## rutile WO₂ in P4₂/mnm, +1% biaxial strain parallel to (100), zero out-of-plane strain
PBEsol results
mean density of states in a window of roughly ±0.2 eV centred on E_F: 0.264 states/eV per atom
polarization-averaged intraband plasma energy: 4.189 eV
mean ρ_0 × λ over crystal directions: 15.97 10⁻¹⁶ Ω m²
E_strain: 4.503 meV/atom
mean in-plane stress (negative in compression): 6.423 GPa

## CuGeAsTe in R3m
HSE06 results
mean density of states in a window of roughly ±0.2 eV centred on E_F: 0.175 states/eV per atom
average v_F: 4.589 10⁵ m/s